Q: What does LDA give for NaMo3S3 (P63/m)?
A: The calculated energy separation between the highest filled and lowest empty states is 0.000 eV.